| formula | symmetry | theory | remark | net moment [μB per atom] |
|---|---|---|---|---|
| Mg₂N₃Pa | C2/m | r²SCAN | - | 0.00 |
| Cs₂I₂Nb₄₀Sb₁₁Te₄ | Imm2 | r2SCAN+rVV10 | - | 0.00 |
| Sr2NiIr | R3m | r2SCAN+rVV10 | the magnetic order is undecided | 0.00 |
| F₂Li₂Mg₅N₃O₅Ti₃ | P4mm | r2SCAN+rVV10 | - | 0.00 |
| AgBi2O2(PO4) | P21 | r2SCAN+rVV10 | - | 0.00 |
| stannite Cu2ZnSiTe4 | I-42m | r²SCAN | - | 0.00 |
| Sc₃Sn | P6₃/mmc | r²SCAN | - | 0.59 |
| Ge₅Te₂ | P3̄m1 | r2SCAN+rVV10 | - | 0.00 |
| GaSiTa | Fdd2 | r²SCAN | - | 0.00 |
| GaRu₃ | C2/m | r²SCAN | - | 0.00 |
| Pr12Ni6Tl | Im-3 | r²SCAN | 4f moments left out | 0.00 |
| GaO₃Ta | Pm3̄m | HSE06 | - | 0.00 |
| 2H-SSeW | - | r²SCAN | - | 0.00 |
| B₉CaLi | P4/mmm | r²SCAN | - | 0.00 |
| Au₂HgSiTe₄ | I4̄2m | r2SCAN+rVV10 | - | 0.00 |
| YAsTe | P4/nmm | r²SCAN | - | 0.00 |
| CdCuGeLiS₂Se₂ | Pmn2₁ | r2SCAN+rVV10 | - | 0.00 |
| Dy₄O₁₂Sn₃ | P1̄ | r²SCAN | 4f moments left out | 0.00 |
| B₂F₆Te | P3₁21 | r2SCAN+rVV10 | - | 0.00 |
| O₆₄PtSr₁₆Te₁₅ | P2 | r²SCAN | the magnetic order is undecided | 0.02 |
| SiTi₃ | P6₃/mmc | r²SCAN | - | 0.00 |
| Ba₃O₉Pb₂Ti | P3̄m1 | HSE06 | - | 0.00 |
| Ba₂CsNb₂O₁₀Ta | P4/mmm | r²SCAN | - | 0.00 |
| NdAgCl4 | P4/nbm | r2SCAN+rVV10 | 4f moments left out | 0.00 |
| S₂Ta | P6̄c2 | optB88-vdW | - | 0.00 |
| Br₅Pr₃Si | C2/m | r2SCAN+rVV10 | 4f moments left out | 0.00 |
| LaN₃O₇Sr₅V₂ | P1̄ | r²SCAN | - | 0.00 |
| MgCdSi2P4 | Pc | r2SCAN+rVV10 | - | 0.00 |
| Ba₃In₂N₄ | C2/c | r²SCAN | - | 0.00 |
| LiN₄Ta₃ | P3̄m1 | r²SCAN | - | 0.00 |
| K₂O₅Th₂ | C2/m | r²SCAN | - | 0.00 |
| HfO2 | P42/nmc | HSE06 | - | 0.00 |